First-principles data

| formula | method | remark | result |
|---|---|---|---|
| CH2C(C)CHO adsorbed on Ru(10-15) | optB88-vdW//rev-vdW-DF2 | the same calculation in rev-vdW-DF2 missed its lab check | formation energy (against CH4(g), H2O(g) and H2(g)) 3.22 eV |
| CNH2 adsorbed on the Co (0001) facet | rev-vdW-DF2 | this method missed its lab check | formation energy (against CH4(g), NH3(g) and H2(g)) 1.02 eV |